When RuAl (space group Pm-3m) (on the lattice of RuSi) is calculated with PW91, the electronic density of states near the Fermi level (within about 0.2 eV) is 0.745 states/eV per atom, the average vF is 5.854 10⁵ m/s, the intraband plasma frequency ωp (isotropic average) is 8.085 eV and the (ρλ)_avg over directions is 5.440 10⁻¹⁶ Ω m².